Q: What does r2SCAN meta-GGA give for TiSi2C3 in P3m1 (-2% uniaxial strain along [0001])?
A: The energy relative to the unstrained cell is 5.966 meV/atom and the uniaxial stress, positive in tension is -8.422 GPa.